Compound & Case & Theory & Remark & A$_{iso}$(¹¹⁵In) [MHz] & Anisotropic ¹¹⁵In hyperfine interaction constant b (A∥ = a + 2b) [MHz] \\
\hline
c-In$_2$O$_3$ & iron dopant on an indium site, charge 0, spin 5/2, on the In site with 6 O at a mean 2.19 Å, about C2 symmetry, nucleus: In with 6 O at 2.13 to 2.24 Å, 3.82 Å from the atom with the most spin, mean of 2 alike & r²SCAN on HSE06 geometries & the isotropic part lacks core polarization & 3.42 & 0.72 \\